DFT results

crystal & symmetry & case & theory & result \\
\hline
Al3 As4 Ga2 Sb1 & R3m & (11-20) face, film 6.2 angstroms in thickness & PBE+D3(BJ) & computed smallest direct gap 0.284 eV \\
MoFeB & P-62m & - & PBE & density of states within about 0.4 eV of the Fermi level 0.589 states/eV per atom; spin polarisation near the Fermi level 13.19 %; largest spin moment on one atom 1.161 μB \\